Within DFT (PBEsol), Ni3Sr4Sb [Pmm2] is found to have a bulk modulus of 38 GPa. Sn2GeC [P-6m2] was studied in PET-OMAD-S (machine-learned potential), where its bulk modulus equals 44 GPa. Within PET-OMAD-S+D3(BJ) (machine-learned potential), Cu2AlBSe4 [I-4] is found to have a bulk modulus of 89 GPa. Within DFT (PBEsol), Ti2MnCdC [P4/mmm] is found to have a bulk modulus of 182 GPa. Within PET-OMat-S (machine-learned potential), Ge4Sn3Se2Te5 [R3m] is found to have a bulk modulus of 30 GPa. Within SevenNet-0 (machine-learned potential), GaAl5Sr4 [Amm2] is found to have a bulk modulus of 32 GPa. Within MACE-MPA-0 (machine-learned potential), Al3GaN2P2 [P3m1] is found to have a bulk modulus of 99 GPa. Tl6Zr [Fm-3m] (in the unit cell of ZrIn6) was studied in DFT (r2SCAN), where its bulk modulus equals 82 GPa. ZnPd4Sr2Si3 [P-4m2] was studied in hybrid DFT (HSE06), where its bulk modulus equals 98 GPa. Cd4PdCa5 [P4/mmm] was studied in PET-OMAD-S (machine-learned potential), where its bulk modulus equals 40 GPa. CuRbC2 [P42/mmc] was studied in DFT (PBEsol), where its bulk modulus equals 31 GPa. Within CHGNet 0.3.0 (machine-learned potential), FeTi2F9 [P-3m1] is found to have a bulk modulus of 79 GPa.